First-principles data

Formula & Case & Functional & Remark & Shift of the vacuum level by the adsorbate (relative to the adsorbate-free surface) [eV] \\
\hline
GaN(10$\bar{1}$0) surface with every topmost Ga capped by one NH$_{2}$ and every topmost N by one H & reacted HF (split into F (with no bond to the surface) and H (on N)), surface coverage 1.01 nm⁻² & r2SCAN on r2SCAN+rVV10 geometries & other products may be lower & 0.34 \\